{"formula": "rutile TiO2", "sg": "P4_2/mnm, No. 136", "case": "point defect Rh_Ti, charge +1, spin 1, about Cs symmetry, nucleus: O with 1 Rh at 1.96 Å and 2 Ti at 1.96 to 2.00 Å, 1.96 Å from the atom with the most spin, mean of 4 alike", "xc": "PBEsol on HSE06 geometries", "Fermi contact hyperfine coupling a_iso of ¹⁷O [MHz]": -2.42, "¹⁷O dipolar hyperfine coupling T (A∥ = a_iso + 2T) [MHz]": -7.82, "oxygen-17 quadrupole coupling constant (QCC) [MHz]": -4.66, "local spin population from Voronoi analysis [electrons]": 0.095}
{"formula": "the gas-phase ion-pair formation e⁻ + CrO2(OH)(OiPr) → CrO2(OiPr)⁺ (rearranged) + OH⁻ + e⁻", "xc": "PBE0-D3(BJ)//ωB97X-D3(BJ)", "remark": "not checked against measurements", "thermochemical threshold Eth(0 K) [eV]": 10.01}
{"formula": "gas-phase dissociation W(CO)4(py)⁻ → W(CO)4⁻ + pyridine", "case": "py: pyridine", "xc": "ωB97M-V//ωB97X-D3(BJ)", "remark": "not checked against measurements", "dissociation energy D_0 [eV]": 1.37}
{"formula": "amorphous In-Zn-O with In:Zn = 5:1", "case": "O atom (of a hydroxyl; neighbours In at 2.13 Å (which has 6 O), In at 2.29 Å (5 O), In at 2.36 Å (6 O); H at 0.968 Å; 0.97 Å from the defect) at interstitial H (charge +1; as a hydroxyl; nearest metals In at 2.5 Å, In at 2.6 Å, In at 2.7 Å, In at 2.8 Å and In at 3.2 Å)", "xc": "LAK with a full core hole on r2SCAN geometries", "remark": "such values missed their lab check; a learned potential made the glass", "shift in the O K-edge absorption threshold with respect to the same atom without the defect [eV]": 1.74, "change in oxygen K-edge X-ray absorption centroid energy from that of the same atom without the defect [eV]": 0.83}
{"formula": "TiSi2", "sg": "Fddd, No. 70", "case": "random substitution of silicon by indium, 2.9 per 100 lattice sites, or 4% of the Si sites, atoms at rest, averaged over directions", "xc": "r2SCAN + Kubo-Greenwood on PBEsol geometries", "residual electrical resistivity [micro-ohm cm]": 18.3, "residual resistivity per unit defect concentration [μΩ cm per % of sites]": 6.4}
{"formula": "corundum (Al2O3)", "case": "point defect Ta_Al, charge +1, spin 1/2, about C1 symmetry, nucleus: O with 3 Al at 1.85 to 1.99 Å and 1 Ta at 2.01 Å, 2.01 Å from the atom with the most spin", "xc": "HSE06", "smallest-magnitude principal value of the ¹⁷O hyperfine tensor [MHz]": 7.53, "¹⁷O A-tensor eigenvalue of intermediate magnitude [MHz]": 7.96, "¹⁷O HFC principal value Aii (greatest in magnitude) [MHz]": -14.5, "core correction A1c to the ¹⁷O Fermi-contact hyperfine coupling [MHz]": 3.91}
{"formula": "amorphous In-Zn oxide (In:Zn = 1:1)", "case": "O atom (bonded to 4 In; 3.92 Å from the defect) at an O vacancy holding one H (charge +1; as H on metal; the missing O was bonded to 1 In and 3 Zn; nearest metals Zn at 2.0 Å, In at 2.2 Å, Zn at 2.3 Å, In at 3.0 Å and Zn at 3.1 Å)", "xc": "HSE06 on r2SCAN geometries", "remark": "such values missed their lab check; a learned potential made the glass; includes a lasting rearrangement of the glass", "¹⁷O quadrupolar coupling constant C_Q [MHz]": -2.04}
{"formula": "GaN", "case": "F_i–Ge_Ga center, charge 0, Cs symmetry, local vibrational mode: the 8th highest of 8 found about its light atoms, in a phonon gap", "xc": "r²SCAN", "remark": "its lab check passed, but had no case like this; further local modes may be missing", "harm. freq. [cm-1]": 388}
{"formula": "bare Si(100), with buckled dimers (p(2×2))", "case": "reaction SiH3(NiPr2) → SiH3* + NiPr2* (dissociative adsorption), 1.18 nm² cell", "xc": "r2SCAN+rVV10", "Si···Si distance at the TS (bond formation) [angstrom]": 2.36, "TS bond length of the new N-Si bond [angstrom]": 1.86, "TS bond length of the scissile Si-N bond [angstrom]": 2.34}
{"formula": "monoclinic HfO2", "sg": "P21/c", "case": "Ba on Hf's site next to Ba on Hf's site, charge -1, spin 1/2, about C1 symmetry, nucleus: Hf with 8 O at 2.12 to 2.32 Å, 2.32 Å from the atom with the most spin", "xc": "PBEsol on HSE06 geometries", "remark": "this charge is never the stable one; the isotropic part lacks core polarization", "A_iso(¹⁷⁷Hf) [MHz]": -12.9, "¹⁷⁷Hf anisotropic hyperfine parameter b (A∥ = a + 2b) [MHz]": -0.56}
{"formula": "borophosphosilicate glass with three B and two P to 14 Si (modelled as Si28B6P4O75)", "case": "reaction P-O + HCl → P-Cl + H-O of one molecule with one P-O bond, at one 1.56 Å bond picked as typical, with the attacked P bonded to 4 O, and the leaving O to 1 P and 1 Si at an angle of 138° to the bond", "xc": "PBE0-D3(BJ) on r2SCAN+rVV10 geometries", "remark": "the glass is a bond-switching model", "calculated gamma-point energy gap of the simulation cell before exposure to the molecule [eV]": 7.73, "calculated zone-center band gap of the supercell with the intact molecule next to the reaction site [eV]": 7.73, "calculated Eg (Γ point, TS) [eV]": 5.84, "calculated product-state energy gap of the cell at the Gamma point [eV]": 7.74}
{"formula": "amorphous SiO2 (OH/Si = 1/6, modeled as Si36O75H6)", "case": "reaction Si-OH + CH3OH → Si-OCH3 + H2O of one molecule with one Si-OH bond, at one 1.61 Å bond picked as typical, with the attacked Si bonded to 4 O, and the leaving O to 1 H and 1 Si at an angle of 122° to the bond", "xc": "transition-state theory on r2SCAN+rVV10", "remark": "not checked against measurements; the glass is a bond-switching model; the highest of 2 saddles; no tunnelling or back reaction", "log10 of the frequency factor in s⁻¹ at 900 °C, zero-point term included": 12.1}
{"formula": "otherwise H-covered diamond(001)-2×1", "case": "reaction C2H2(g) → C2H2* (addition to dangling bonds; one C atom bonds to the bare site) at a bare C atom, a neighbouring C bears H, 1.01 nm² cell", "xc": "r2SCAN+rVV10", "zero-point energy correction to the activation energy from the adsorbed state [eV]": -0.02, "ΔE_ZPE of the TS with respect to the separated reactants [eV]": 0.01, "ΔZPE_ads before reaction [eV]": 0.02, "ZPE correction to the reaction energy, separated reactants → product [eV]": 0.11}
{"formula": "Pca2_1 ZrO2 (101) slab in vacuum (8 cation layers)", "case": "polar axis c, with 1 × (3 O replaced by 2 N) on each face per 37 Å² cell, faces named by its polarization as cut", "xc": "r2SCAN+rVV10", "remark": "not checked against measurements; the film left that phase as it relaxed, and what it became depends on the search", "cation-plane spacing d(3–4), numbered inwards from the face at the positive end of the polarisation [angstrom]": 1.927, "cation-plane spacing d(5–6), numbered inwards from the face at the positive end of the polarisation [angstrom]": 1.927}
{"formula": "zincblende AlP", "sg": "F-43m, No. 216", "case": "point defect H_i, charge -1", "xc": "r²SCAN", "H–P distance (2nd to 5th nearest P atoms) [angstrom]": 2.81, "k_stretch(H–P) for the 2nd–5th closest P atoms to H [eV/Å²]": 1.3, "6th shortest H–P interatomic distance [angstrom]": 2.95, "k_stretch(H–P) for the 6th nearest P [eV/Å²]": 0.7}
{"formula": "the gas-phase ligand exchange TaBr5 + Al(N(CH3)2)3 → Ta(N(CH3)2)Br4 + Al(N(CH3)2)2Br", "xc": "PBE0-D3(BJ)//ωB97X-D3(BJ)", "remark": "not checked against measurements", "ΔHTS (298 K, singlet, step 2 of 2, vs. separated reactants) [kJ mol⁻¹]": -100.5}
{"formula": "ordered Hf0.5Zr0.5O2", "sg": "Pc, No. 7", "case": "H_i–W_Hf center, polar orthorhombic phase, Hf and Zr in alternate (001) planes, charge 0, C1 symmetry, atom: the defect's H, with 1 W, 2 O and 1 Zr as neighbours", "xc": "r²SCAN", "on-site force constant along the stiffest axis (all other atoms fixed) [eV/Å²]": 16.1, "on-site IFC (intermediate axis, other atoms fixed) [eV/Å²]": 5.77, "self-force constant along the softest principal axis with the rest of the lattice frozen [eV/Å²]": 5.21, "ΔZPE (H − D, harmonic approximation) [meV]": 81}
{"formula": "amorphous InGaZnO4 generated with a cooling rate of 270 K/ps", "case": "O atom (neighbours Ga at 1.92 Å (which has 5 O), Zn at 1.98 Å (5 O), In at 2.08 Å (6 O)), defect-free, quenched sample 8, 1 eV broadening, energy scale calibrated to ZnO's measured peak", "xc": "r2SCAN with a full core hole", "remark": "not checked against measurements; a learned potential made the glass", "O K-edge absorption cross section at the 1st of 4 peaks [Mb]": 0.86, "peak absorption cross section at the oxygen K edge (2nd peak out of 4) [Mb]": 0.84, "O K-edge NEXAFS cross section at the 3rd of 4 maxima [Mb]": 0.82, "photoabsorption cross-section σ at O K-edge peak 4 of 4 [Mb]": 0.62}
{"formula": "a parallel bilayer of GaSe-type AlSe on HfSe2 in AbC CaaC stacking", "case": "sites lettered from the bottom, anions in capitals, strained to a common lattice", "xc": "rev-vdW-DF2", "remark": "not checked against measurements", "electrostatic potential jump from the vacuum below to the vacuum above [mV]": 128.3}
{"formula": "polar orthorhombic (Pca21) HfO2 with La on 6.25% of the cation sites and V on 6.25% of the cation sites", "case": "stress-free, one quasi-random Hf28La2V2O64 cell, single domain, axis 1 the long one and 3 along the polarization as counted from fluorite", "xc": "PBEsol", "remark": "not checked against measurements; functionals disagree widely", "piezoelectric stress coefficient e33 [C m⁻²]": -1.32}
{"formula": "alpha-cristobalite SiO2 (101) surface carrying 4.9 × 10¹⁴ single silanols/cm²", "case": "band of the umbrella of CH3 bonded to N (6 modes per cell) at the reacting site after the step O-SiMe3* + Sn(NMe2)4 → O-Sn(NMe2)3* + SiMe3(NMe2) (earlier: SiMe3(NMe2) binds at O-H and loses NMe2 as HNMe2), 1.6 nm² cell", "xc": "PBEsol", "remark": "not checked against measurements; the product may have lower forms", "IR band intensity per simulation cell (electric field along the surface normal) [km/mol]": 2.4}
{"formula": "short-circuited Nb(111)/wurtzite Al0.67Sc0.33N(0001)/Nb(111) capacitor", "case": "8 cation planes thick, ordered alloy with zigzag chains of the rarer cation, bcc Nb strained to fit the film, abrupt single-domain model", "xc": "LDA on r2SCAN+rVV10 geometries", "remark": "not checked against measurements; the electrode is strained by up to 5.3%", "electric field across the film thickness (negative when opposing the polarisation) [MV/cm]": -1.3}
{"formula": "interstitial B at the (011) twin boundary in MnP-type NiSi", "case": "one solute atom per 0.66 nm²", "xc": "RPBE", "remark": "not checked against measurements", "Rice-Wang change in work of separation per solute atom, solute left in its as-cleaved position (negative if embrittling) [eV]": -0.77}
{"formula": "beta-Ga2O3", "sg": "C2/m", "case": "Al on Ga's site next to a vacancy of O, on the O site with 3 Ga neighbours at a mean 1.91 Å and the Ga site with 6 O neighbours at a mean 2.00 Å, net spin 0 μB at charge +2 and 1 μB at charge +1, in a metastable form at charge +2", "xc": "HSE06", "remark": "one charge is never the lowest (negative U); the pair isn't bound at some charges", "generalized coordinate change ΔQ, charge states +2/+1 [amu^½ Å]": 9.05, "maximum ionic displacement between the +2 and +1 charge states [angstrom]": 1.02}
{"formula": "the gas-phase dissociative ionization e⁻ + Fe(CO)4(PMe3) → Fe(CO)3(PMe3) + CO⁺ + 2 e⁻", "xc": "PBE0-D3(BJ)//ωB97X-D3(BJ)", "remark": "not checked against measurements; the double hybrid and the other functionals disagree; a ground state's spin is unsure", "thermochemical threshold Eth(0 K) [eV]": 15.76}
{"formula": "AlN", "case": "point defect Au_Al, charge +2, spin 1, about C3v symmetry, nucleus: Al with 4 N at 1.86 to 1.89 Å, 1.89 Å from the atom with the most spin, mean of 6 alike", "xc": "DD-PBE0 on HSE06 geometries", "²⁷Al quadrupolar coupling constant [MHz]": 4.93, "local spin population from Voronoi analysis [electrons]": 0.005}
{"formula": "HCHO* decomposition to HCO* and H* on the (110) face of molybdenum carrying 2.3 acetylacetonate groups per square nanometer", "case": "1.75 nm² cell, acac: acetylacetonate", "xc": "rev-vdW-DF2", "remark": "this method missed its lab check on clean surfaces' barriers; the layer has a lower arrangement that the search missed; any barrier to entering the layer is left out", "saddle-point energy with respect to the gaseous reactant [eV]": -1.70}
{"formula": "gas-phase oxidative addition of CH4 to Rh(Me-amd)(CO) to give RhH(Me-amd)(CH3)(CO)", "case": "Me-amd: N,N'-dimethylacetamidinate", "xc": "PBE0-D3(BJ)//ωB97X-D3(BJ)", "remark": "the same calculation in ωB97M-V missed its lab check on activation energies", "singlet TS enthalpy relative to isolated reactants (T = 298 K) [kJ mol⁻¹]": -19.0}
{"formula": "zinc-blende GaAs", "sg": "F-43m", "case": "Be on Ga's site next to Te on As's site, charge 0, C3v symmetry, local vibrational mode: the highest of 2, 2-fold degenerate", "xc": "r²SCAN", "fraction of the mode's kinetic energy localized on the defect's Be atom": 0.93, "fraction of the mode's kinetic energy on an As atom 2.27 Å from the defect's Be (largest fraction among 3 such atoms)": 0.02, "fractional contribution to the mode's kinetic energy from the 2nd largest contributor of 3 arsenic atoms 2.27 Å from the defect's beryllium": 0.02, "mode kinetic energy fraction on As at 2.27 Å from the defect Be atom (3rd highest value among 3 such neighbors)": 0.02}
{"formula": "oxidative attack of aqueous ClO⁻ on the Ge–Si bond of the Ge(OH)3–SiH3 cluster model of SiGe", "case": "3 further explicit waters, etchant at 1 mol/L, multistep oxidation", "xc": "ωB97M-V/SMD//B3LYP-D4", "remark": "this method missed its lab check; the change with temperature is unreliable; only the oxidant's O transfer was searched, and its Cl transfer may be much faster; ωB97M-V's barriers for Ge and SiGe are far above those from measured etch rates", "effective activation Gibbs energy at 80 °C (maximum rise above the lowest preceding minimum, reactants included) [kJ mol⁻¹]": 44.2, "log10 of the per-bond transition state theory rate in s⁻¹ at 80 °C in 1 M etchant": 6.3}
{"formula": "AlH(CH3)2* → Al(CH3)2* + H* on Cl-precovered Al/Co-terminated CoAl(110) (6.6 Cl/nm²)", "case": "0.91 nm² cell", "xc": "RPBE//rev-vdW-DF2", "remark": "it binds differently on the clean surface", "difference in gas-referenced transition-state energy between the covered and clean surfaces (covered − clean) [eV]": 1.13}
{"formula": "SiH2Cl2* → SiHCl2* + H*, Co/Si-terminated CoSi(100), 2.6 acac nm⁻² precoverage", "case": "1.56 nm² cell, acac: acetylacetonate", "xc": "RPBE//rev-vdW-DF2", "remark": "any barrier to entering the layer is left out", "saddle-point energy with respect to the gaseous reactant [eV]": 1.27}